{"compound": "Al12Ni6Sr", "space_group": "R-3m", "method": "r2SCAN", "bulk resistivity times mean free path along the axis where the product is largest [×10⁻¹⁶ Ω m²]": 35.5}
{"compound": "Ga5La", "space_group": "I4/mmm", "method": "r2SCAN", "bulk resistivity times mean free path along the axis where the product is largest [×10⁻¹⁶ Ω m²]": 77.8}
{"compound": "In2Nb2Ti4C", "space_group": "I4/mmm", "method": "r2SCAN", "bulk resistivity times mean free path along the axis where the product is largest [×10⁻¹⁶ Ω m²]": 25.7}
{"compound": "Zr2AuIn", "space_group": "P4/mmm", "method": "r2SCAN", "bulk resistivity times mean free path along the axis where the product is largest [×10⁻¹⁶ Ω m²]": 22.3}
{"compound": "LaSrTe2", "space_group": "R-3m", "method": "r2SCAN+rVV10", "bulk resistivity times mean free path along the axis where the product is largest [×10⁻¹⁶ Ω m²]": 29.1}
{"compound": "Pt4NiV", "space_group": "Cmmm", "method": "r2SCAN", "bulk resistivity times mean free path along the axis where the product is largest [×10⁻¹⁶ Ω m²]": 16.2, "current spin polarization [%]": 0.0}
{"compound": "Ru3TiSc2", "space_group": "P4/mmm", "method": "r2SCAN", "bulk resistivity times mean free path along the axis where the product is largest [×10⁻¹⁶ Ω m²]": 9.81}
{"compound": "YB2C2", "space_group": "P4/mbm", "method": "r2SCAN", "bulk resistivity times mean free path along the axis where the product is largest [×10⁻¹⁶ Ω m²]": 15.4}
{"compound": "Pt4Mg4Sr3", "space_group": "Immm", "method": "r2SCAN", "bulk resistivity times mean free path along the axis where the product is largest [×10⁻¹⁶ Ω m²]": 43.6}
{"compound": "Ga6Nb10N", "space_group": "P-31m", "method": "r2SCAN", "bulk resistivity times mean free path along the axis where the product is largest [×10⁻¹⁶ Ω m²]": 47.4}
{"compound": "Mg4ZnGa2", "space_group": "R-3m", "method": "r2SCAN", "bulk resistivity times mean free path along the axis where the product is largest [×10⁻¹⁶ Ω m²]": 12.9}
{"compound": "IrNi3La2Si4", "space_group": "P4mm", "method": "r2SCAN", "bulk resistivity times mean free path along the axis where the product is largest [×10⁻¹⁶ Ω m²]": 42.7}
{"compound": "Al7Pd5Y", "space_group": "Imm2", "method": "r2SCAN", "bulk resistivity times mean free path along the axis where the product is largest [×10⁻¹⁶ Ω m²]": 34.8}
{"compound": "Ga6Ru5Mg", "space_group": "Immm", "method": "r2SCAN", "bulk resistivity times mean free path along the axis where the product is largest [×10⁻¹⁶ Ω m²]": 31.7}
{"compound": "Co3Hf2Mg", "space_group": "P4/mmm", "method": "r2SCAN", "bulk resistivity times mean free path along the axis where the product is largest [×10⁻¹⁶ Ω m²]": 56.7}
{"compound": "Bi3Pd3Ca", "space_group": "C2/m", "method": "r2SCAN", "bulk resistivity times mean free path along the axis where the product is largest [×10⁻¹⁶ Ω m²]": 36.4}
{"compound": "Sn2In3Mg3", "space_group": "Pmmm", "method": "r2SCAN", "bulk resistivity times mean free path along the axis where the product is largest [×10⁻¹⁶ Ω m²]": 11.2}
{"compound": "Cu4Zr3Si4", "space_group": "Immm", "method": "r2SCAN", "bulk resistivity times mean free path along the axis where the product is largest [×10⁻¹⁶ Ω m²]": 20.5}
{"compound": "MgTa4Pt5", "space_group": "P4/mmm", "method": "r2SCAN", "bulk resistivity times mean free path along the axis where the product is largest [×10⁻¹⁶ Ω m²]": 30.1}
{"compound": "La4CN", "space_group": "P2/m", "method": "r2SCAN+rVV10", "bulk resistivity times mean free path along the axis where the product is largest [×10⁻¹⁶ Ω m²]": 30.1, "current spin polarization [%]": 0.0}
{"compound": "Ir2CrTiB2", "space_group": "P-62m", "method": "r2SCAN", "bulk resistivity times mean free path along the axis where the product is largest [×10⁻¹⁶ Ω m²]": 80.5, "current spin polarization [%]": -7}
{"compound": "InAu6Ca5", "space_group": "Immm", "method": "r2SCAN", "bulk resistivity times mean free path along the axis where the product is largest [×10⁻¹⁶ Ω m²]": 21.3}
{"compound": "BaSr3Ir", "space_group": "Pmn21", "method": "r2SCAN+rVV10", "bulk resistivity times mean free path along the axis where the product is largest [×10⁻¹⁶ Ω m²]": 48.0}
{"compound": "ScCrB4", "space_group": "Pbam", "method": "r2SCAN", "bulk resistivity times mean free path along the axis where the product is largest [×10⁻¹⁶ Ω m²]": 261}